crystal; symmetry; case; functional; remark; result; experimental value
W2TiS6; P-6m2; -; GFN1-xTB (tight binding); "doubtful: it relaxed to a cell whose proportions differ from the given one's by over 8%; without LO-TO splitting"; maximum zone-center phonon frequency (no LO-TO splitting) 444 cm^-1; -
chromium monoboride; Cmcm; [001], [010] shear strain component = +1.5%; r²SCAN+rVV10; -; "DOS near EF (about ±0.2 eV) 0.600 states/eV per atom; Fermi velocity averaged over the Fermi surface 3.634 10⁵ m/s; E_strained − E_unstrained 1.408 meV per atom; shearing stress 3.664 GPa"; -
Ti3NbP2; I4mm; -; DFT-r2SCAN; doubtful: the average over energy may be far from the value at the Fermi level itself, and can even change the other way; DOS near EF (about ±0.2 eV) 0.570 states/eV per atom; -
CaNiF6; R-3; +1.2% biaxial strain in the (11-20) plane; PBEsol+U; -; volume per atom 12.5 Å3/atom; -
Pd3Zr; Pm-3m; lattice parameters set to YPd3 values; DFT-PBEsol; doubtful: differences from other cells or methods may come from unequal k-meshes, smearings or other settings; bulk modulus K 141 GPa; -
Ag2NiAu9; C2/m; -; MACE-MPA-0 (machine-learned potential); without LO-TO splitting; maximum zone-center phonon frequency (no LO-TO splitting) 145 cm^-1; -
Nb4P5; I4/m; ε_biax = +1% in the (001) plane; rSCAN; -; DOS near EF (about ±0.2 eV) 0.506 states/eV per atom; -
FeRuSr2S6; C2/m; -; DFT-PBEsol; -; "DOS near EF (about ±0.2 eV) 0.885 states/eV per atom; spin polarization ratio near the Fermi energy -19.88 %; highest spin moment of any atom 2.429 Bohr magnetons"; -
MgSr3Ba4Ge4; Pm; (001) in-plane biaxial strain of +2.25%, no out-of-plane cell relaxation; DFT-HSE06; doubtful: two programs disagree under PBEsol; E_strained − E_unstrained 7.209 meV per atom; -
Co2Sc2Mg3; C2/m; -; DFT-PBEsol; -; volume per atom 18.1 Å3/atom; -
Ni2Pt3Ti5Ge5; C2; pressurized to 15 GPa; evGW@r²SCAN; -; calculated lowest direct band-gap energy E_dir 1.239 eV; -
YSbCu2Te4; P2/m; -; DFT-r2SCAN; -; formation energy -0.55 eV/atom; -
K3CuS2; I41/amd; -; DFT-r2SCAN; -; "volumetric mass density 2.370 g cm⁻³; ⟨dNN⟩ 2.677 Å; unit-cell parameter a 9.339 Å; unit-cell parameter c 15.74 Å; d_avg (K site to first-shell neighbours) 3.251 Å"; -
Zn2Pd3AgCa4; C2; -; DFT-HSE06; -; volume per atom 22.4 Å3/atom; -
cinnabar (HgS); P3221; -; HSE06+D3; doubtful: two programs disagree under rev-vdW-DF2; electron effective mass 0.54 mₑ; HgS (zinc blende, F-43m): electron mass = 0.05 m_e
MnAu2F6; C2/m; -; optB86b-vdW; -; "DOS near EF (about ±0.2 eV) 0.152 states/eV per atom; spin polarization ratio near the Fermi energy 64.36 %; highest spin moment of any atom 2.908 Bohr magnetons"; -